Task: estimate the r²SCAN result for MgRh2Al (space group P4/mmm).
Answer: resistivity at 300 K 3.0 μΩ cm

Q: What does r²SCAN give for NbAl (space group P4/nmm)?
A: The resistivity at 300 K is 32.3 μΩ cm.

Q: What does GGA-PBEsol give for orthorhombic AuAg<sub>2</sub>In (space group Pmmm)?
A: The resistivity at 300 K is 5.9 μΩ cm.

Q: What does r²SCAN give for rhombohedral IrPd (space group R-3m)?
A: The resistivity at 300 K is 9.8 μΩ cm.

Task: estimate the GGA-PBEsol result for tetragonal LaRu<sub>2</sub>SiP (space group I4mm).
Answer: resistivity at 300 K 21.9 μΩ cm

Task: estimate the GGA-PBEsol result for hexagonal Zr<sub>3</sub>Ti<sub>3</sub>CoSe<sub>2</sub> (space group P-62m).
Answer: resistivity at 300 K 59.0 μΩ cm

Q: What does r²SCAN give for tetragonal MgTaNi<sub>2</sub> (space group P4/mmm)?
A: The resistivity at 300 K is 17.3 μΩ cm.

Task: estimate the r²SCAN result for rhombohedral LaNiCuGa (space group R3m).
Answer: resistivity at 300 K 32.1 μΩ cm